Computed values

amorphous Ag20Se80
functional: r2SCAN with HSE06's shift
remark: a learned potential made the glass
refractive index at 1550 nm: 3.518

amorphous Si51Y19Mg18B12 oxynitride with 18% N
functional: r2SCAN with HSE06's shift
remark: a learned potential made the glass
calculated Tauc-plot optical bandgap: 5.36 eV
refractive index at 633 nm: 1.726

melt-quenched amorphous La₂O₃-HfO₂-SiO₂-Nb₂O₅ (28.2 mol% SiO₂, 20.8 mol% La₂O₃ and 13.4 mol% Nb₂O₅, balance HfO₂)
functional: r2SCAN+rVV10
remark: a learned potential made the glass
ρ: 6.039 g/cm^3
Young's modulus (Y): 86.7 GPa
average cation coordination number: 6.02
mean bond distance: 2.169 Å
formation energy per atom: -3.43 eV/atom

melt-quenched amorphous SnO₂-GeO₂-In₂O₃-ZnO (28 mol% GeO₂, 8.6 mol% ZnO and 7.5 mol% In₂O₃, balance SnO₂)
functional: r2SCAN+rVV10
remark: a learned potential made the glass
ρ: 5.903 g/cm^3
Young's modulus (Y): 104 GPa
average cation coordination number: 5.38
mean bond distance: 2.017 Å
formation energy per atom: -1.72 eV/atom

melt-quenched amorphous Te₄₀S₃₃Ge₂₇
functional: r2SCAN with HSE06's shift
remark: a learned potential made the glass; this method failed a lab check: Tauc gap, between like materials
calculated Tauc-plot optical bandgap: 0.689 eV

melt-quenched amorphous Ge₅₀Se₄₄Sb₆
functional: r2SCAN with HSE06's shift
remark: a learned potential made the glass
refractive index at 1550 nm: 3.983

melt-quenched amorphous Se₃₉As₃₄Ga₂₇
functional: r2SCAN+rVV10
remark: a learned potential made the glass
ρ: 4.769 g/cm^3
Young's modulus (Y): 34.5 GPa
mean coordination number ⟨r⟩: 3.15
mean bond distance: 2.458 Å
formation energy per atom: -0.317 eV/atom

melt-quenched amorphous Sn₀.₄₆Zn₀.₄₂In₀.₁₂O₁.₅₂
functional: r2SCAN+rVV10
remark: a learned potential made the glass
ρ: 6.266 g/cm^3
Young's modulus (Y): 115 GPa
average cation coordination number: 5.20
mean bond distance: 2.054 Å
formation energy per atom: -1.70 eV/atom

melt-quenched amorphous Ta₂O₅-HfO₂-La₂O₃ (41.3 mol% HfO₂ and 7.9 mol% La₂O₃, balance Ta₂O₅)
functional: r2SCAN+rVV10
remark: a learned potential made the glass
ρ: 7.993 g/cm^3
Young's modulus (Y): 100 GPa
average cation coordination number: 6.09
mean bond distance: 2.083 Å
formation energy per atom: -3.28 eV/atom

melt-quenched amorphous ZnO-Al₂O₃-SnO₂ (16.6 mol% SnO₂ and 10.5 mol% Al₂O₃, balance ZnO)
functional: r2SCAN with HSE06's shift
remark: a learned potential made the glass
refractive index at 633 nm: 1.975

amorphous Ge39Te50S11
functional: r2SCAN+rVV10
remark: a learned potential made the glass
ρ: 5.100 g/cm^3
Young's modulus (Y): 23.7 GPa
mean coordination number ⟨r⟩: 2.80
mean bond distance: 2.607 Å
formation energy per atom: 0.00277 eV/atom

amorphous As28Ge21Sb21Se30
functional: r2SCAN+rVV10
remark: a learned potential made the glass
ρ: 5.113 g/cm^3
Young's modulus (Y): 30.8 GPa
mean coordination number ⟨r⟩: 2.95
mean bond distance: 2.550 Å
formation energy per atom: -0.0249 eV/atom

melt-quenched amorphous ZnO-SnO₂-Ga₂O₃ (24.3 mol% SnO₂ and 5.8 mol% Ga₂O₃, balance ZnO)
functional: r2SCAN with HSE06's shift
remark: a learned potential made the glass
refractive index at 633 nm: 2.050

melt-quenched amorphous ZrO₂-Ta₂O₅ (25.8 mol% Ta₂O₅, balance ZrO₂)
functional: r2SCAN
remark: a learned potential made the glass
static relative permittivity εr: 20.8

melt-quenched amorphous Y₂O₃-Al₂O₃-HfO₂ (29.1 mol% Y₂O₃ and 28.3 mol% Al₂O₃, balance HfO₂)
functional: r2SCAN
remark: a learned potential made the glass
static relative permittivity εr: 13.7

amorphous Zr74Si26 oxide
functional: r2SCAN with HSE06's shift
remark: a learned potential made the glass
calculated Tauc-plot optical bandgap: 5.30 eV
refractive index at 633 nm: 2.006